Q: What does TASK give for V_O + N near the interface of a-SiO2 on a-InGaZnO4 (1.2 Å from interface 2 on the amorphous InGaZnO4 side) (remark: one site in one model; one charge is only metastable; the glass itself may hold the carrier; includes a wider rearrangement of the stack; the same calculation in HSE06 missed its lab check)?
A: The +3/+2 CTL referenced to the VBM of amorphous InGaZnO4 is -0.73 eV and the +1/0 CTL referenced to the VBM of amorphous InGaZnO4 is -0.55 eV.